Calculated properties

HfO<sub>2</sub>(-111) (monoclinic, chlorinated surface, 9.2 Cl/nm²), reaction Hf(hfac)3* + Cl* + Hhfac(g) → Hf(hfac)4* + HCl(g) at a top Hf atom (originally bonded to 4 O and 3 Cl), 1.31 nm² cell; HSE06-D3(BJ)//r2SCAN+rVV10 (remark: not checked against measurements; a state may be metastable; crowded by its periodic images; includes the strain of a crowded layer; may include a rearrangement of the surface); reaction energy of the ligand's uptake: 0.20 eV
amorphous Al<sub>2</sub>O<sub>3</sub> surface with an F coverage of 7.2 nm⁻², reaction AlCl* + F* + SiCl4(g) → AlCl2* + SiFCl3(g) at a top Al atom (originally bonded to 2 O and 2 F), 1.11 nm² cell; r2SCAN+rVV10 (remark: not checked against measurements; a state may be metastable; one patch of a glass that a learned potential made; the surface is metastable, as it has a lower form); reaction energy of the ligand's uptake: -0.14 eV